Calculated properties

dehydrated amorphous SiO$_2$ surface exposing strained silicon atoms and bearing 1.4 free OH groups per square nanometer, surface Si atom (bonded to 4 O, and to F of the adsorbate; 1.5 Å below the adsorbate-free surface's top heavy atom) beside intact adsorbed HfF4, adsorbed at an areal density of 0.69/nm²
functional: r2SCAN on r2SCAN+rVV10 geometries
remark: one small patch, and a learned potential made the glass; the surface is metastable, as it has a lower form; partly dissociated, with a bond stretched by over 18%; at best metastable, as a reacted form is lower
atoms-in-molecules (AIM) charge on Si in the ground state: 3.23 e
Bader charge of Si with the core hole (hole charge included): 3.37 e